Simulation summary

1. Sr2Au4AgSn3 in P-4m2, #115, (001) plane strained biaxially by +2%: HSE06 atomic volume 25 A^3/atom
2. C4H8N2S4 in C2/m, #12: r2SCAN+D3(BJ) D_calc 1.426 g/cm³, ⟨dNN⟩ 1.242 angstrom, a-axis lattice constant 9.960 angstrom, cell length b 12.37 angstrom, c-axis length 4.131 angstrom, cell angle beta (conventional cell) 103.6 °
3. CoGeNi2Si4 in Pmm2, #25: PET-OMat-S (machine-learned potential) ΔEf -0.1 eV/atom
4. K2Pt4SeS5 in Cm, #8: HSE06 (remark: doubtful: two programs disagree under PBEsol) orientationally averaged effective hole mass (harmonic average) 1.321 m0
5. Ca3Ni8In in R3m, #160, P = 10 GPa: r²SCAN atomic volume 14 A^3/atom
6. RbLi2InF6 in R-3, #148: GGA-PBEsol ΔEf -2.8 eV/atom
7. BaRhCoSnSi in Imm2, #44: vdW-DF2 atomic volume 24 A^3/atom
8. Sc6ZnTe2 in P-62m: r²SCAN average DOS within approximately ±0.2 eV of the Fermi level 1.048 states/eV per atom
9. C2H6Cl2SSe in P21, #4: HSE06+BSE Eb^exc of the direct-exciton ground state 1.894 eV, lowest bright exciton energy 3.185 eV
10. Cd6S2Se3Te in Pm, #6, +1.6% axial strain in the [001] direction: r²SCAN theoretical smallest direct gap 0.745 eV
11. Sr3Ga3Ge2TaO14 in P321, #150: TM (remark: doubtful) orientationally averaged effective hole mass (harmonic average) 3.267 m0
12. CoCu3C6N6 in P-31m, #162: GGA-PBEsol (remark: doubtful: two programs disagree under PBEsol) atomic volume 16 A^3/atom
13. Ti13Fe3 in Amm2, #38: MACE-MPA-0 (machine-learned potential) atomic volume 15 A^3/atom
14. C2H3AuClN in P21/m, #11, P = 2 GPa: r2SCAN+D3(BJ) atomic volume 12 A^3/atom
15. Mo4Al in I4/m, #87: r²SCAN a-axis lattice constant 6.981 angstrom, c-axis length 3.165 angstrom, D_calc 8.847 g/cm³, ⟨dNN⟩ 2.663 angstrom
16. W3Co3Pt2 in Pmm2, #25: GGA-PBEsol magnetic moment 0.5 Bohr magnetons per atom